rhodium silicide in Pnma, solute Zr atoms, chemical potentials bounded by the elemental phases or spontaneous vacancy formation, competing compounds not considered; optB86b-vdW on r2SCAN geometries (remark: the same calculation in r2SCAN missed its lab check; may not be converged with the cell's size; this route is in doubt); activation energy for Rh-vacancy-mediated diffusion at equilibrium under Rh-rich conditions, referenced to the most stable site: 6.62 eV; equilibrium activation energy for diffusion by the Rh vacancy mechanism, relative to its most stable site (Si-rich limit): 3.34 eV
rhodium aluminide in Pm-3m, solute Cu atoms, chemical potentials bounded by the elemental phases or spontaneous vacancy formation, competing compounds not considered; RPBE on r2SCAN geometries (remark: the same calculation in r2SCAN missed its lab check; this route is in doubt); activation energy for Rh-vacancy-mediated diffusion at equilibrium under Rh-rich conditions, referenced to the most stable site: 6.98 eV; equilibrium activation energy for diffusion by the Rh vacancy mechanism, relative to its most stable site (Al-rich limit): 3.06 eV